1. monoclinic GaPaI$_{6}$ (space group No. 12): r2SCAN+rVV10 Ga 4s electron count per atom (filled states) 1.9, mean energy of the filled gallium 4s states measured from the valence band edge -3.50 eV, Ga 4p electron count per atom (filled states) 1.2, Pa 6d electron count per atom (filled states) 2.8, Pa 5f electron count per atom (filled states) 1.7, mean energy of the filled protactinium 5f states measured from the valence band edge -1.49 eV